DFT results

As measured, TeO2 (P41212) has a density of 5.9 g/cm³ and a cohesive energy of 241.8 kcal/mol. We ran DFT-r2SCAN on alpha-tellurium dioxide [P41212] and found that its ρ_calc is 5.86 g/cm3, its decomposition energy (negative if stable) is -63 meV per atom and its cohesive energy of the solid is 3.71 eV atom⁻¹.
We ran DFT-r2SCAN on TlKCl4 [I41/a] and found that its ρ_calc is 3.47 g/cm3, its decomposition energy (negative if stable) is -18 meV per atom and its cohesive energy of the solid is 2.73 eV atom⁻¹.
When N2H8Se4 [C2] is calculated with r2SCAN+rVV10, the ρ_calc is 2.90 g/cm3, the decomposition energy (negative if stable) is 2 meV per atom and the cohesive energy of the solid is 3.07 eV atom⁻¹.
We ran DFT-r2SCAN on Zn4ZrLi3 [I-42d] and found that its ρ_calc is 5.17 g/cm3, its decomposition energy (negative if stable) is 59 meV per atom, its cohesive energy of the solid is 2.23 eV atom⁻¹ and its density of states at the Fermi level is 0.44 per eV per atom.
When ZrNBr (zirconium nitride bromide) [R-3m] is calculated with r2SCAN+rVV10, the ρ_calc is 5.48 g/cm3, the decomposition energy (negative if stable) is -190 meV per atom and the cohesive energy of the solid is 6.03 eV atom⁻¹.
We ran r2SCAN+U on MnLiRbI4 [I-4] and found that its ρ_calc is 3.63 g/cm3 and its decomposition energy (negative if stable) is 15 meV per atom.
In the lab, ZrBr2 (phase not stated) shows a density of 5 g/cm³. When ZrBr2 (zirconium dibromide) [R3m] is calculated with optB86b-vdW, the ρ_calc is 5.62 g/cm3 and the decomposition energy (negative if stable) is -79 meV per atom.
We ran r2SCAN+rVV10 on Ba4Mo9S22 [P-1] and found that its ρ_calc is 4.71 g/cm3, its decomposition energy (negative if stable) is 48 meV per atom and its cohesive energy of the solid is 5.01 eV atom⁻¹.
When ThCr2Si2-type Co2BaAs2 is calculated with DFT-r2SCAN, the ρ_calc is 6.80 g/cm3, the decomposition energy (negative if stable) is -16 meV per atom, the cohesive energy of the solid is 4.08 eV atom⁻¹ and the density of states at the Fermi level is 0.55 per eV per atom.
We ran r2SCAN+U on LiCoFeF6 [P42nm] and found that its ρ_calc is 3.94 g/cm3 and its decomposition energy (negative if stable) is -10 meV per atom.
When KBi [P21/c] is calculated with r2SCAN+rVV10, the ρ_calc is 5.15 g/cm3, the decomposition energy (negative if stable) is -24 meV per atom and the cohesive energy of the solid is 2.21 eV atom⁻¹.
When Cs2HfI6 (cesium hafnium iodide) [Fm-3m] is calculated with DFT-PBE, the ρ_calc is 4.63 g/cm3, the decomposition energy (negative if stable) is -49 meV per atom and the cohesive energy of the solid is 3.02 eV atom⁻¹.
When Ge2As4Te3 [P-3m1] is calculated with r2SCAN+D4, the ρ_calc is 5.80 g/cm3 and the decomposition energy (negative if stable) is 59 meV per atom.
When Ir2Sr2K2O9 [P321] is calculated with DFT-r2SCAN, the ρ_calc is 6.06 g/cm3, the decomposition energy (negative if stable) is 9 meV per atom and the cohesive energy of the solid is 4.70 eV atom⁻¹.
We ran r2SCAN+rVV10 on Sb2C6AsF9 [P1] and found that its ρ_calc is 3.88 g/cm3, its decomposition energy (negative if stable) is 14 meV per atom, its cohesive energy of the solid is 5.11 eV atom⁻¹ and its density of states at the Fermi level is 0.00 per eV per atom.
When Ba3SrBi2O9 [P-3m1] is calculated with DFT-r2SCAN, the ρ_calc is 7.07 g/cm3 and the cohesive energy of the solid is 4.71 eV atom⁻¹.
When TiBaTeO6 [P312] is calculated with DFT-r2SCAN, the ρ_calc is 4.98 g/cm3, the decomposition energy (negative if stable) is -45 meV per atom and the cohesive energy of the solid is 5.35 eV atom⁻¹.
We ran r2SCAN+U on Cr2SiO4 (chromium(II) orthosilicate) [I-42m] and found that its ρ_calc is 3.93 g/cm3 and its decomposition energy (negative if stable) is 160 meV per atom.
We ran DFT-PBE on GdLi2 [Fd-3m] and found that its ρ_calc is 3.91 g/cm3, its decomposition energy (negative if stable) is 89 meV per atom, its cohesive energy of the solid is 2.21 eV atom⁻¹ and its density of states at the Fermi level is 1.19 per eV per atom.
In experiments on BeCl2 (Ibam), the density is 1.9 g/cm³ (orthorhombic). In experiments on BeCl2 (phase not stated), the cohesive energy is 1058.1 kJ/mol, or 3.6555 eV per atom (298 K, enthalpy of atomisation at 298.15 K). We ran r2SCAN+rVV10 on alpha-BeCl2 [Ibam] and found that its ρ_calc is 2.04 g/cm3, its decomposition energy (negative if stable) is 16 meV per atom and its cohesive energy of the solid is 3.86 eV atom⁻¹.
When Co3NaO6 [Cmcm] is calculated with DFT-r2SCAN, the ρ_calc is 4.36 g/cm3, the decomposition energy (negative if stable) is 4 meV per atom, the cohesive energy of the solid is 4.58 eV atom⁻¹ and the density of states at the Fermi level is 0.06 per eV per atom.
When AuPdCs3 [Pnma] is calculated with DFT-PBE, the ρ_calc is 4.77 g/cm3, the decomposition energy (negative if stable) is 51 meV per atom and the cohesive energy of the solid is 1.86 eV atom⁻¹.
We ran DFT-r2SCAN on Cs2TiO3 (cesium metatitanate) [Cmcm] and found that its ρ_calc is 5.06 g/cm3, its decomposition energy (negative if stable) is 17 meV per atom and its cohesive energy of the solid is 5.03 eV atom⁻¹.
In the lab, Bi4Si3O12 (eulytite, I-43d) shows a density of 6.6 g/cm³. When Bi4Si3O12 (bismuth orthosilicate) [P-43m] (NM calculation) is calculated with DFT-r2SCAN, the ρ_calc is 3.61 g/cm3 and the cohesive energy of the solid is 4.89 eV atom⁻¹.